[r²SCAN + transition-state theory with a kT/h prefactor] Si dangling bond backed by two O and one Si near the SiO2/Si(001) interface (model 2), 0.9 Å into the amorphous SiO2 from interface 1, total charge 0, reaction: Si-F → bare Si + F in a nearby bond (remark: one path at one site in one model; a route with other bond changes is lower; more than one step, with one saddle converged; not checked against measurements): log₁₀ k₊ (k₊ in s⁻¹) at 125 °C = -26.6, log₁₀ k₊ (k₊ in s⁻¹) at 400 °C = -10.2